an isolated pair of neutral Al and Rh atoms, lowest electronic state found, relative to the separate atoms | scalar-relativistic PBE0 (remark: not checked against measurements) | pair potential V(r) at r = 1.1 Å: 57.83 eV | pair potential V(r) at r = 1.2 Å: 34.80 eV | pair potential V(r) at r = 1.3 Å: 20.49 eV | pair potential V(r) at r = 1.4 Å: 11.52 eV | pair potential V(r) at r = 1.5 Å: 5.851 eV | pair potential V(r) at r = 1.6 Å: 2.247 eV
amorphous indium gallium zinc oxide with an atomic ratio of In:Ga:Zn = 2:1:3, O atom (neighbours Zn at 2.05 Å (which has 5 O), Zn at 2.08 Å (4 O), In at 2.16 Å (5 O), In at 2.16 Å (5 O); 3.47 Å from the defect) at an O vacancy (charge +1; the missing O was bonded to 2 In and 2 Zn; nearest metals In at 1.8 Å, Zn at 1.8 Å, Zn at 2.4 Å, In at 2.4 Å and Zn at 3.7 Å) | DFT (r2SCAN) (remark: a learned potential made the glass; it may ionize in a larger cell; this form is never the stable one in HSE06) | s-like net spin within the atom's PAW radius: 0.005 electrons | on-site p spin magnetisation within the PAW radius: 0.051 electrons